Simulation summary

Formula & System & Functional & Normal component of stress at 30% extension [GPa] \\
\hline
perfect-lattice fcc Cu & uniaxial tensile strain perpendicular to (11-1) at 0 K, no Poisson contraction or shear, minimal cell precluding slip, positive in tension & r²SCAN & 22.5 \\